DFT results

r²SCAN gives Au3SiBi [Imma] a L* of 83, a CIELAB a* of -2, a b* (CIELAB color) of 1 and a CIELAB chroma of 2. r²SCAN predicts that Ta4AuC2P [P-6m2] has a K_0 of 241 GPa. r2SCAN shifted to the HSE06 gap predicts that La(SH)S [P2_1/m] has a direct optical absorption onset E_onset at 1 μm⁻¹ of 3.63 eV, a calculated absorption onset energy minus bandgap of 0.23 eV, a direct optical absorption onset E_onset at 10 μm⁻¹ of 3.99 eV, an optical absorption coefficient for vertical transitions at a wavelength of 589 nm of 0.00 per μm and a η_max of an ideal 0.5 μm thick solar cell (direct transitions only) of 0.9 %. r2SCAN shifted to the HSE06 gap gives SrY2TiN4 [Cmcm] a calculated absorption onset energy minus bandgap of 0.47 eV, a direct optical absorption onset E_onset at 10 μm⁻¹ of 3.16 eV, an optical absorption coefficient for vertical transitions at a wavelength of 589 nm of 0.00 per μm and a η_max of an ideal 0.5 μm thick solar cell (direct transitions only) of 6.0 %. r²SCAN gives Zr5Zn3 [Cmmm] an interband imaginary permittivity ε″ at 0.5 eV of 77, an interband imaginary permittivity ε″ at 0.75 eV of 58, an interband imaginary permittivity ε″ at 1 eV of 47, an interband imaginary permittivity ε″ at 1.25 eV of 40, an interband imaginary permittivity ε″ at 1.5 eV of 31 and an interband imaginary permittivity ε″ at 2 eV of 21. r²SCAN gives NaSc3(H2PO3)6(HPO3)2 [P-1] a m*_h (∥ [101]) of 12 m₀. r²SCAN gives Ba2Mn2OSe2F2 [I4/mmm] a m_n* parallel to the (001) plane of 0.73 m₀ and an electron effective mass along c of 8.5 m₀. r²SCAN predicts that Hf4Pd7Ga6 [Im-3m] has an ε′(633 nm) of -0.07 and an imaginary part of the relative permittivity at 633 nm of 14.